Simulation summary

[HSE06] interstitial H near the interface of amorphous Al2O3 on ZnO(11-20), z = 2.7 Å into a-Al2O3 (z = 0 at interface 1), nearest bonded atoms 1 O at q = +1 and 2 Al at q = -1 (remark: one site in one model; shallow levels aren't counted): charge state with the lowest formation energy at every Fermi level in the ZnO gap = 1 e